Calculated properties

PBEsol run on S occupying the Ni sublattice at the Σ9 (221)[11̄0] symmetric tilt boundary of CsCl-structured NiAl, solute concentration per unit boundary area: 1.35 nm⁻² (remark: not checked against measurements; a lower structure may exist) finished: segregation energy at the most favourable site relative to the corresponding bulk NiAl site, negative if bound = -1.06 eV